Ca₂Sb [I4/mmm], on the lattice of Ca2Bi by DFT-PBEsol -> mean distance to the nearest neighbour 3.223 Å, mean distance from the Sb site to its 9 nearest neighbours 3.356 Å
palladium difluoride (PdF₂) [P4₂/mnm], on the lattice of ZnF2 by DFT-PBEsol -> mean distance to the nearest neighbour 1.974 Å, mean distance from the Pd site to its 6 nearest neighbours 2.040 Å
B2 cobalt monoaluminide [Pm3̄m], +2.25% uniaxial strain along [110], other dimensions held by DFT-PBEsol -> mean distance to the nearest neighbour 2.444 Å, shortest distance from Co to its first shell of neighbours 2.444 Å, longest distance from Co to its first shell of neighbours 2.481 Å
MoTiN₂ [R3m], on the lattice of HfTiN2 by DFT-PBEsol -> mean distance to the nearest neighbour 2.037 Å, mean distance from the Mo site to its 4 nearest neighbours 2.052 Å
perovskite-type YRh3B [Pm-3m], on the lattice of LaRh3B by DFT-PBEsol -> mean distance to the nearest neighbour 2.287 Å, mean distance from the Y site to its 12 nearest neighbours 2.987 Å
3C-carborundum [F4̄3m], +4.5% uniaxial strain along [111], other dimensions held by DFT-PBEsol -> mean distance to the nearest neighbour 1.901 Å, shortest distance from Si to its first shell of neighbours 1.901 Å, longest distance from Si to its first shell of neighbours 1.956 Å
YPtAs [F4̄3m], on the lattice of YPtSb by DFT-r2SCAN -> mean distance to the nearest neighbour 2.851 Å, mean distance from the As site to its 4 nearest neighbours 2.851 Å
hexagonal tantalum diboride, +3.6% shear strain between [1-100] and [0001] by DFT-PBEsol -> mean distance to the nearest neighbour 1.980 Å, shortest distance from B to its first shell of neighbours 1.780 Å, longest distance from B to its first shell of neighbours 1.782 Å